First-principles data

Compound, Space group, Case, Method, Remark, Result
aqueous species Fe(C3H4N2)2(OH)(H2O)3²⁺, -, "octahedral, sextet, ligand bound by 2 ring N, protonated at ring N ×2; ligand, in any protonation state: pyrazole", B3LYP-D4/C-PCM with no outer waters, -, highest harmonic frequency 3815 cm^-1
amorphous phase of In-Ga-Zn-O with 2:1:1 cation stoichiometry, -, "O atom (bonded to 2 In and 1 Ga; 2.26 Å from the defect) at an O vacancy holding two H (charge +2; as one H on metal and a hydroxyl; the missing O was bonded to 1 In, 2 Ga and 1 Zn; nearest metals Ga at 1.7 Å, Zn at 2.0 Å, In at 2.2 Å, Ga at 2.9 Å and In at 3.8 Å)", HSE06 on r²SCAN geometries, "such values missed their lab check; a learned potential made the glass; the sign means little, as η is near 1", electric quadrupole coupling constant C_Q of the O-17 nucleus -4.11 MHz
cubic Y2O3, -, "Y-site vanadium, at the Y site with 6 O neighbors (average distance 2.28 Å), spin moment 1 μB in the +1 charge state and 2 μB in the 0 charge state", HISS, "a real capture probably passes through an excited state; the carrier changes its orbital on the way; the host also self-traps holes; such barriers missed their lab check, and real ones can be far lower", Marcus barrier height for hole trapping at the defect with charge 0 0.38 eV
additional Ar atom in a-Ti35Si22N43, -, "mean across simulation boxes, uncorrected for zero-point motion", PBEsol on rescaled r²SCAN geometries, "not checked against measurements; a most stable site has a host atom moved to another place, and a lower one may have been missed; a learned potential made the glass", "E_sol per atom at the most stable site, Ar gas reference 1.87 eV"
gas-phase protolysis ScCp2Cl + HBr → ScCp2Br + HCl, -, -, collision-limit rate theory on PW6B95-D3(BJ)//ωB97X-D3(BJ), "the same calculation in ωB97M-V missed its lab check on rates; no saddle was found, and the real rate may be far lower", log10 of an upper bound on the high-pressure-limit rate coefficient in cm³ molecule⁻¹ s⁻¹ at 100 °C -9.7; log10 of an upper bound on the high-pressure-limit rate coefficient in cm³ molecule⁻¹ s⁻¹ at 200 °C -9.7; log10 of an upper bound on the high-pressure-limit rate coefficient in cm³ molecule⁻¹ s⁻¹ at 300 °C -9.7; log10 of an upper bound on the high-pressure-limit rate coefficient in cm³ molecule⁻¹ s⁻¹ at 400 °C -9.7
"bare diamond(100), with symmetric dimers (2×1)", -, "surface C atom (bonded to H and 3 C; 0.1 Å above the adsorbate-free surface's top heavy atom) beside reacted H2O (split into OH (on C) and H (on C)), coverage 0.99 per nm²", r²SCAN ΔSCF on r²SCAN+rVV10 geometries, other products may be lower, binding energy Eb of the carbon 1s level with respect to the vacuum level of the surface without adsorbates (calibrated to one measured line) 290.46 eV; binding energy offset of the carbon 1s photoemission peak from the substrate's own peak -0.49 eV; initial-state contribution to the C 1s core-level shift relative to the substrate peak -0.75 eV; final-state relaxation term in BE(C 1s) − BE(substrate C 1s) 0.26 eV
"bare low-quartz SiO2(0001), reconstructed with surface siloxane bridges, plus 3.5 added HCl per nm²", -, "recoil ejection of OH from the surface, 1.44 nm² cell, 0 K, initial velocity along the outward normal given to the whole OH unit, which is anchored by 1 O-Si bond and whose O sits 0.72 Å below the top atom", r²SCAN+rVV10 on r²SCAN geometries, not checked against measurements, energy to remove a neutral OH fragment to infinity without any relaxation 6.00 eV
HfSiO4, "I4_1/amd, #141", "Hf-site Co, N↑ − N↓ equivalent to 6 μB at q = +1 and 5 μB at q = 0", r²SCAN, the same atoms are lower as another defect; the spin is unsure; one charge would lose its carrier to a band; depends on the cell's size; such values missed their lab check, "effective phonon energy at charge +1, +1/0 configuration coordinate 30 meV; Franck–Condon relaxation energy in charge state 0 after a vertical transition from charge state +1 0.34 eV; Huang–Rhys factor in charge state 0, starting from the geometry of charge state +1 4.1; effective phonon energy at charge 0, +1/0 configuration coordinate 36 meV; full width at half maximum of the emission band at 0 K for electron capture at charge +1 0.41 eV"